{"formula": "chalcopyrite MgSiAs2", "sg": "I-42d", "case": "P substituting for As, 1 out of 16", "xc": "DFT (PBEsol)", "substitution energy [eV]": -0.23}
{"formula": "wurtzite MgTe", "case": "In substituting for Mg, 1 out of 18", "xc": "DFT-LDA", "remark": "doubtful: it includes the strain energy of another functional's geometry", "substitution energy [eV]": 2.02}